trigonal Hf1 Se1 Te1 [P3m1], isolated sheet, 3 layers
functional: LDA+SOC
remark: doubtful
work function φ: 4.98 eV

CdSnSb2 [R3m], P substituting for Sb (next to 1 Cd and 3 Sn), 1 in 14
functional: DFT (PBE)
energy of substitution: 0.41 eV

NiAs-type AuSn, Al incorporated on the Sn sublattice (Al_{Sn}), 12.5% Al
functional: DFT (PBEsol)
density of states within about 0.4 eV of the Fermi energy: 0.341 states/eV per atom

S10 Se1 Sn4 Ta2 Te1, isolated sheet
functional: PET-MAD-S 1.6 (machine-learned potential)
formation energy from the elements: -0.67 eV/atom

shandite (Ni3Pb2S2), In incorporated on the Pb sublattice (In_{Pb}) (8-fold site), 1 in 8
functional: PET-MAD-S 1.6 (machine-learned potential)
energy of substitution: -0.34 eV

rhombohedral Sb1 Sc1 Se1 Te2 [R3m], isolated sheet, 1 layer
functional: rVV10
average electron effective mass: 0.26 m₀

rhombohedral C1 Si3 [R3m], (11-20) surface, 9.9 Å film
functional: DFT-LDA
remark: doubtful: it includes the strain energy of another functional's geometry
specific surface energy: 1.08 J/m2

bcc Fe, (001) surface, 8.5 Å film
functional: DFT (PBE)
work function φ: 3.92 eV
measured: work function = 4.68 eV (bcc, single crystal, (001) face)